Calculated properties

At the r2SCAN+rVV10, calibrated level, BaRu4Sn6 [I-42m] shows an isomer shift of ¹¹⁹Sn of 1.97 mm/s.
According to r2SCAN+rVV10, calibrated, Ca3Ni2Sn7 [Cmmm] (element: Sn) has an isomer shift of ¹¹⁹Sn of 2.14 mm/s.